According to rVV10, rhombohedral ZnSb2S (R3m, rhombohedral) (remark: doubtful: it relaxed to a cell whose proportions differ from the given one's by over 8%) has a calculated electronic band gap of 0.3 eV. According to HSE06 hybrid DFT, monoclinic ZnSnSeTe (Pm, monoclinic) has a calculated electronic band gap of 0.5 eV. At the r²SCANh level, GaBNP (P3m1) (at 4 GPa) shows a calculated electronic band gap of 1.4 eV. At the DFT (PBEsol) level, tetragonal PbGe3Te8 (P422, tetragonal) shows a calculated electronic band gap of 0.0 eV. According to HSEsol, monoclinic In2AgLi3Cl6 (C2, monoclinic) has a calculated electronic band gap of 3.5 eV. At the DFT-LDA level, rhombohedral ordered Hg0.2Cd0.6Zn0.2Te (R3m, rhombohedral) (remark: doubtful: the gap is so narrow that the bands may be crossed or inverted) shows a calculated electronic band gap of 0.0 eV. At the HSE06 hybrid DFT level, rhombohedral FeCsF6 (R-3m, rhombohedral) (on the lattice of FrFeF6) shows a calculated electronic band gap of 4.1 eV. According to r²SCAN0, monoclinic InTlRb2O4 (P2/m, monoclinic) (-1% biaxial strain in the (010) plane) has a calculated electronic band gap of 3.5 eV. According to HSE06 hybrid DFT, tetragonal InAu2Y3 (P4/mmm, tetragonal) (+2% biaxial strain in the (100) plane) has a calculated electronic band gap of 0.0 eV. According to DFT (PBEsol), monoclinic ordered NaBeAs0.5P0.5 (C2/m, monoclinic) has a calculated electronic band gap of 1.2 eV. At the HSE06 hybrid DFT level, tetragonal MgBaRb2Sb2 (P-4m2, tetragonal) shows a calculated electronic band gap of 1.2 eV. At the BEEF-vdW level, Cu2SnS3 (Imm2) (at 3 GPa) shows a calculated electronic band gap of 0.0 eV.